Simulation summary

| crystal | system | functional | remark | difference in gas-referenced transition-state energy between the covered and clean surfaces (covered − clean) [eV] |
|---|---|---|---|---|
| elementary step N<sub>2</sub>O* ⟶ NO* + N* on a Ru(0001) surface precovered with hexafluoroacetylacetonate at 1.3 nm⁻² | 1.59 nm² cell, hfac: hexafluoroacetylacetonate | rev-vdW-DF2 | this method missed its lab check on clean surfaces' barriers; the clean surface's cell may differ in width | 0.05 |
| the reaction Rh(MeCp)(chd)* → Rh(MeCp)* + chd* on Rh(111) precovered with 10.2 H per nm² | 1.57 nm² cell, chd: 1,3-cyclohexadiene | RPBE//rev-vdW-DF2 | the saddle is mainly another motion than the bond's breaking; the clean surface's value is doubtful | 0.42 |
| SiH<sub>2</sub>I<sub>2</sub>(a) → SiHI<sub>2</sub>(a) + H(a) on Si-terminated t-WSi<sub>2</sub>(112) predosed to a coverage of 5.6 I atoms/nm² | supercell area of 1.24 nm² | r2SCAN+rVV10//rev-vdW-DF2 | the same calculation in rev-vdW-DF2 missed its lab check on clean surfaces' barriers; the layer has a lower arrangement that the search missed; the barrier may be too high, as the path starts above the reactants' lowest state; the surface itself rearranges; the layer rearranges into a higher form than its reference, and a lower one may exist; may include a further rebuilding of the surface; a lower path, on which other bonds change too, may exist; it binds differently on the clean surface | 2.38 |
| surface reaction H<sub>2</sub>O<sub>2</sub>_ads → OOH_ads + H_ads on Mo(110) with 2.9 × 10¹⁴ cm⁻² of preadsorbed (CH<sub>3</sub>)<sub>3</sub>CN | supercell area of 1.75 nm² | RPBE//rev-vdW-DF2 | only an estimate, as no saddle converged; a reactant or product has no intact minimum; the clean surface's cell may differ in width; the clean surface's value is doubtful | 0.35 |
| reaction SiH<sub>3</sub>Cl* → SiH<sub>3</sub>* + Cl* on Ni/Si-terminated NiSi(111) precovered with 1.9 (EtCp) per nm² | supercell area of 1.54 nm² | rev-vdW-DF2 | this method missed its lab check on clean surfaces' barriers; the clean surface was searched harder than the layer; it binds differently on the clean surface; the clean surface's cell may differ in width | -0.51 |
| reaction Ir(acac)3* → Ir(CH<sub>3</sub>C(O)CC(CH<sub>3</sub>)O)(acac)2* + H* on Ir(111) precovered with 15.5 Zn per nm² | 1.61 nm² cell, acac: acetylacetonate | r2SCAN+rVV10//rev-vdW-DF2 | the same calculation in rev-vdW-DF2 missed its lab check on clean surfaces' barriers; the barrier may be too high, as the path starts above the reactants' lowest state; it binds differently on the clean surface | 4.20 |
| reaction Al(CH3)2Cl* → Al(CH3)2* + Cl* on Al-terminated RuAl(100) precovered with 1.9 dmbd per nm² | 1.61 nm² cell, dmbd: 2,3-dimethylbutadiene | r2SCAN+rVV10//rev-vdW-DF2 | the same calculation in rev-vdW-DF2 missed its lab check on clean surfaces' barriers; the barrier may be too high, as the path starts above the reactants' lowest state; the saddle has no imaginary mode on a rigid slab; the clean surface's cell may differ in width | 0.38 |